Computed values

| formula | symmetry | system | theory | remark | result |
|---|---|---|---|---|---|
| wurtzite AlN | P63mc | Ir on Al's site, charge -1, spin 3/2, about C3v symmetry, nucleus: Al with 4 N at 1.85 to 1.90 Å, 3.2 Å from the atom with the most spin, mean of 3 alike | DD-PBE0 on HSE06 geometries | - | ²⁷Al C$_{Q}$ -2.91 MHz; atomic spin population (Voronoi partitioning) 0.011 electrons |
| adsorbate-free GaN(10$\bar{1}$0) | - | etch step PF3(g) → F (on 1 Ga) + PF2 (on 1 Ga and 1 N), with the surface's Ga-N formed, and Ga-N parted (PF3 breaking its P-F bond), simulation box with 0.99 nm² in-plane area | r2SCAN+rVV10 | the saddle covers only a later part of the step; charges from the smooth valence density | Σq_Bader (gas-derived atoms, TS) 0.48 e |